DFT results

According to DFT (r2SCAN), K_Ba in OsBa2HO6 (space group No. 8) (1-in-10 replacement) (remark: not the ground state) has an a-axis length of 7.987 Å, a cell parameter along the b axis of 9.026 Å, a unit-cell edge length c of 5.486 Å, a ⟨dNN⟩ (dopant site, 10-fold coordination) of 2.919 Å and a per-atom volume change ΔV/V0 of -0.026 %. According to DFT (r2SCAN), Fe_Pd in NiPd2Te4 (space group No. 12) (1-in-8 replacement) has an a-axis length of 12.89 Å, a cell parameter along the b axis of 4.074 Å, a unit-cell edge length c of 6.951 Å, a ⟨dNN⟩ (dopant site, 7-fold coordination) of 2.636 Å and a per-atom volume change ΔV/V0 of -1.078 %.